First-principles data

1. PaSb2 [P4/nmm], (100) slab, 10.7 Å film: r²SCAN mean distance to the closest neighbouring atom 3.073 Å, slab thickness d between the centres of the outermost atoms 9.084 Å, shortest interatomic distance d_min 3.002 Å
2. Li2LuIn [Fm-3m], (110) surface, 4.8 Å film: PBE mean distance to the closest neighbouring atom 2.970 Å, slab thickness d between the centres of the outermost atoms 4.160 Å, shortest interatomic distance d_min 2.961 Å
3. Cd4S3Se [Cm], (010) slab, 8.5 Å film: PBE mean distance to the closest neighbouring atom 2.517 Å, slab thickness d between the centres of the outermost atoms 7.035 Å, shortest interatomic distance d_min 2.464 Å
4. Li2Zn2PAs [R3m], (11-20) slab, 4.1 Å film: PBE mean distance to the closest neighbouring atom 2.428 Å, slab thickness d between the centres of the outermost atoms 2.609 Å, shortest interatomic distance d_min 2.337 Å
5. Ti2N2O [Cmc21], (010) surface, 9.0 Å film: PBEsol mean distance to the closest neighbouring atom 1.810 Å, slab thickness d between the centres of the outermost atoms 8.723 Å, shortest interatomic distance d_min 1.750 Å
6. monoclinic In2Ge2O7, (110) slab, 10.6 Å film: PBE mean distance to the closest neighbouring atom 1.856 Å, slab thickness d between the centres of the outermost atoms 9.927 Å, shortest interatomic distance d_min 1.772 Å
7. LaY [P3m1], (11-20) slab, 7.4 Å film: PBE mean distance to the closest neighbouring atom 3.489 Å, slab thickness d between the centres of the outermost atoms 5.703 Å, shortest interatomic distance d_min 3.417 Å
8. WSi2, thin film exposing the (001) face, about 12 Å thick, with As for the outermost Si: PBEsol mean distance to the closest neighbouring atom 2.618 Å, z_max − z_min of the atomic positions 10.79 Å, nearest-neighbour separation between a substitutional atom and the host film 2.717 Å
9. BeZn2S3 [P3m1], (11-20) surface, 5.5 Å film: r²SCAN mean distance to the closest neighbouring atom 2.161 Å, slab thickness d between the centres of the outermost atoms 4.088 Å, shortest interatomic distance d_min 2.016 Å
10. Pt4S4Te3Se, freestanding sheet: PBEsol mean distance to the closest neighbouring atom 2.484 Å, z_max − z_min of the atomic positions 2.664 Å, lattice constant a 7.432 Å, mean interatomic distance between selenium and its 3 nearest neighbouring atoms 2.464 Å, mean interatomic distance between tellurium and its 3 nearest neighbouring atoms 2.603 Å
11. polar orthorhombic HfO2 [Pca21], (100) slab, 5.2 Å film: PBEsol mean distance to the closest neighbouring atom 1.983 Å, slab thickness d between the centres of the outermost atoms 4.472 Å, shortest interatomic distance d_min 1.977 Å
12. CaMgO4 [P21/c], (001) surface, 7.8 Å film: PBEsol mean distance to the closest neighbouring atom 1.724 Å, slab thickness d between the centres of the outermost atoms 6.201 Å, shortest interatomic distance d_min 1.489 Å
13. GaBP2 [P-4m2], (100) slab, 5.3 Å film: PBE mean distance to the closest neighbouring atom 2.126 Å, slab thickness d between the centres of the outermost atoms 4.348 Å, shortest interatomic distance d_min 1.925 Å
14. gamma-TiCu [P4/nmm], (110) surface, 8.8 Å film: PBE mean distance to the closest neighbouring atom 2.560 Å, slab thickness d between the centres of the outermost atoms 6.572 Å, shortest interatomic distance d_min 2.534 Å
15. delafossite CuRhO2, (10-10) slab, 5.4 Å film: PBE mean distance to the closest neighbouring atom 1.864 Å, slab thickness d between the centres of the outermost atoms 4.864 Å, shortest interatomic distance d_min 1.780 Å
16. Ag2In [R-3m], (11-20) slab, 6.3 Å film: PBE mean distance to the closest neighbouring atom 2.879 Å, slab thickness d between the centres of the outermost atoms 5.434 Å, shortest interatomic distance d_min 2.836 Å